Computed values

Calculations on a surface Hf atom (bonded to 4 F and 4 O; 2.2 Å below the adsorbate-free surface's top heavy atom; one of 2 alike) beside intact adsorbed TiCl4 on F-terminated m-HfO$_{2}$($\bar{1}$11) (18.3 F nm⁻²) (surface coverage 0.76 nm⁻²) with HSE06 ΔSCF on r2SCAN+rVV10 geometries (remark: its lab check passed, but had no case like this; the surface is metastable, as it has a lower form; partly dissociated, with a bond stretched by over 18%; a bond of the surface opens; less sure for a transition metal in a compound) yield a Hf 4f7/2 BE shift from the substrate signal of 1.00 eV.